Within r2SCAN, Sc6SnGe2Te3 (C2/m) is found to have a bandgap calculated with spin–orbit coupling (SOC) of 0.00 eV.
CaMg₃Ga₂ (Immm) was studied in r2SCAN, where its mean Bader charge on calcium atoms equals 1.31 e, its mean Bader charge on magnesium atoms equals 1.34 e and its mean Bader charge on gallium atoms equals -2.66 e.